Relaxed structures from a DFT study of interstitial Cr in Ge (Fd-3m); at the measured lattice

They can include metastable forms, forms that only their symmetry keeps from distorting, and reference structures, such as a clean host or a free molecule. Many lattices were held, and may come from another functional. Learned potentials proposed many of the starting structures, and made any amorphous part.

A supercell with the defect (1 Cr and 216 Ge atoms, charge +1, net moment 5 μB), relaxed in HSE06:
217
Lattice="-16.9712 0.0001 0 -0.0001 16.9732 0 0 0 -16.9735" pbc="T T T"
Ge -16.26 0.703 -16.27
Ge -10.612 0.703 -16.267
Ge -4.938 0.688 -16.285
Ge -13.432 3.533 -16.271
Ge -7.796 3.547 -16.283
Ge -2.113 3.528 -16.273
Ge -16.245 6.353 -16.285
Ge -10.61 6.366 -16.268
Ge -4.958 6.373 -16.273
Ge -13.43 9.196 -16.269
Ge -7.784 9.198 -16.27
Ge -2.132 9.212 -16.285
Ge -16.261 12.028 -16.27
Ge -10.608 12.022 -16.267
Ge -4.953 12.026 -16.272
Ge -7.782 14.846 -16.268
Ge -2.119 14.849 -16.27
Ge -13.435 14.851 -16.266
Ge -12.021 2.12 -14.855
Ge -6.425 2.058 -14.913
Ge -0.702 2.119 -14.857
Ge -14.841 4.951 -14.853
Ge -9.201 4.952 -14.851
Ge -3.535 4.952 -14.879
Ge -12.019 7.783 -14.856
Ge -6.368 7.784 -14.856
Ge -0.644 7.842 -14.916
Ge -14.841 10.618 -14.859
Ge -9.194 10.611 -14.854
Ge -3.535 10.617 -14.854
Ge -12.02 13.439 -14.856
Ge -6.366 13.437 -14.856
Ge -0.703 13.44 -14.856
Ge -14.847 16.266 -14.854
Ge -9.2 16.258 -14.857
Ge -3.534 16.258 -14.852
Ge -5.024 3.465 -13.505
Ge -2.051 6.442 -13.51
Ge -13.432 0.702 -13.44
Ge -7.798 0.688 -13.423
Ge -2.114 0.699 -13.445
Ge -16.257 3.528 -13.445
Ge -10.614 3.533 -13.437
Ge -13.43 6.366 -13.438
Ge -7.786 6.373 -13.444
Ge -16.246 9.212 -13.426
Ge -10.611 9.197 -13.439
Ge -4.959 9.202 -13.446
Ge -13.43 12.028 -13.437
Ge -7.784 12.026 -13.44
Ge -2.12 12.029 -13.439
Ge -16.26 14.848 -13.44
Ge -10.612 14.845 -13.436
Ge -4.953 14.845 -13.438
Ge -14.841 2.122 -12.025
Ge -9.201 2.121 -12.022
Ge -3.536 2.094 -12.022
Ge -6.395 4.95 -12.019
Cr -3.532 4.949 -12.023
Ge -12.021 4.951 -12.023
Ge -0.68 4.952 -12.024
Ge -14.841 7.78 -12.024
Ge -9.201 7.78 -12.023
Ge -3.535 7.811 -12.023
Ge -12.021 10.611 -12.025
Ge -6.364 10.617 -12.024
Ge -0.706 10.617 -12.024
Ge -14.846 13.438 -12.025
Ge -9.195 13.437 -12.023
Ge -3.535 13.439 -12.024
Ge -12.021 16.262 -12.024
Ge -6.365 16.258 -12.022
Ge -0.707 16.258 -12.024
Ge -16.245 0.688 -10.62
Ge -10.612 0.702 -10.605
Ge -4.96 0.698 -10.599
Ge -13.431 3.532 -10.606
Ge -7.79 3.525 -10.596
Ge -16.257 6.373 -10.6
Ge -10.614 6.365 -10.605
Ge -13.434 9.197 -10.606
Ge -7.798 9.212 -10.619
Ge -2.114 9.202 -10.6
Ge -16.26 12.026 -10.606
Ge -10.614 12.026 -10.608
Ge -4.954 12.029 -10.607
Ge -13.432 14.845 -10.608
Ge -7.784 14.848 -10.604
Ge -2.121 14.845 -10.606
Ge -2.052 3.462 -10.532
Ge -5.023 6.436 -10.536
Ge -12.022 2.118 -9.19
Ge -6.368 2.118 -9.189
Ge -3.539 4.949 -9.163
Ge -14.842 4.951 -9.195
Ge -9.201 4.95 -9.192
Ge -12.024 7.783 -9.192
Ge -0.703 7.785 -9.19
Ge -14.848 10.61 -9.194
Ge -9.202 10.616 -9.189
Ge -3.535 10.618 -9.194
Ge -12.02 13.437 -9.191
Ge -6.368 13.438 -9.191
Ge -0.704 13.436 -9.192
Ge -14.842 16.257 -9.189
Ge -9.195 16.264 -9.192
Ge -3.537 16.257 -9.194
Ge -0.646 2.058 -9.132
Ge -6.427 7.841 -9.131
Ge -13.434 0.702 -7.775
Ge -7.784 0.702 -7.773
Ge -2.135 0.687 -7.76
Ge -16.247 3.546 -7.761
Ge -10.612 3.533 -7.774
Ge -4.961 3.525 -7.768
Ge -13.435 6.366 -7.775
Ge -7.799 6.352 -7.759
Ge -2.115 6.373 -7.772
Ge -16.261 9.198 -7.774
Ge -10.613 9.195 -7.776
Ge -4.939 9.212 -7.761
Ge -13.437 12.021 -7.778
Ge -7.784 12.025 -7.775
Ge -2.12 12.025 -7.775
Ge -16.262 14.845 -7.776
Ge -10.609 14.849 -7.776
Ge -4.954 14.847 -7.775
Ge -14.842 2.116 -6.357
Ge -9.196 2.121 -6.361
Ge -3.536 2.121 -6.356
Ge -12.022 4.951 -6.362
Ge -6.366 4.95 -6.356
Ge -0.707 4.952 -6.357
Ge -14.848 7.781 -6.365
Ge -9.201 7.786 -6.356
Ge -3.535 7.78 -6.357
Ge -12.024 10.612 -6.363
Ge -6.37 10.616 -6.357
Ge -0.706 10.611 -6.365
Ge -14.846 13.435 -6.363
Ge -9.196 13.439 -6.363
Ge -3.536 13.437 -6.363
Ge -12.019 16.263 -6.362
Ge -6.365 16.264 -6.362
Ge -0.701 16.257 -6.357
Ge -16.263 0.702 -4.945
Ge -10.61 0.704 -4.947
Ge -4.953 0.702 -4.945
Ge -13.432 3.535 -4.945
Ge -7.784 3.533 -4.944
Ge -2.121 3.533 -4.943
Ge -16.261 6.366 -4.948
Ge -10.612 6.364 -4.945
Ge -4.953 6.365 -4.943
Ge -13.437 9.193 -4.95
Ge -7.783 9.195 -4.944
Ge -2.119 9.197 -4.947
Ge -16.264 12.022 -4.95
Ge -10.61 12.022 -4.948
Ge -4.951 12.026 -4.944
Ge -13.436 14.849 -4.948
Ge -7.782 14.849 -4.948
Ge -2.122 14.846 -4.946
Ge -12.021 2.12 -3.535
Ge -6.367 2.118 -3.534
Ge -0.703 2.12 -3.536
Ge -14.845 4.953 -3.539
Ge -9.195 4.951 -3.534
Ge -3.535 4.951 -3.536
Ge -12.02 7.784 -3.537
Ge -6.366 7.783 -3.534
Ge -0.703 7.783 -3.539
Ge -14.846 10.612 -3.54
Ge -9.195 10.612 -3.534
Ge -3.534 10.611 -3.537
Ge -12.02 13.438 -3.537
Ge -6.367 13.437 -3.538
Ge -0.702 13.438 -3.538
Ge -14.846 16.264 -3.534
Ge -9.195 16.263 -3.538
Ge -3.534 16.262 -3.536
Ge -13.436 0.705 -2.12
Ge -7.784 0.702 -2.123
Ge -2.119 0.702 -2.125
Ge -16.259 3.533 -2.126
Ge -10.614 3.535 -2.124
Ge -4.952 3.533 -2.125
Ge -13.43 6.365 -2.127
Ge -7.783 6.366 -2.123
Ge -2.12 6.366 -2.128
Ge -16.261 9.196 -2.127
Ge -10.608 9.193 -2.121
Ge -4.952 9.198 -2.124
Ge -13.435 12.023 -2.122
Ge -7.781 12.022 -2.122
Ge -2.121 12.028 -2.127
Ge -10.609 14.849 -2.121
Ge -4.951 14.845 -2.126
Ge -16.264 14.851 -2.121
Ge -14.847 2.123 -0.71
Ge -9.2 2.117 -0.715
Ge -3.534 2.122 -0.716
Ge -12.019 4.953 -0.71
Ge -6.363 4.952 -0.716
Ge -0.705 4.951 -0.716
Ge -14.84 7.786 -0.717
Ge -9.193 7.781 -0.709
Ge -3.535 7.78 -0.716
Ge -12.017 10.612 -0.711
Ge -6.364 10.611 -0.711
Ge -0.7 10.618 -0.717
Ge -14.845 13.442 -0.711
Ge -9.195 13.435 -0.711
Ge -3.533 13.439 -0.712
Ge -12.022 16.265 -0.71
Ge -6.369 16.258 -0.715
Ge -0.705 16.266 -0.71
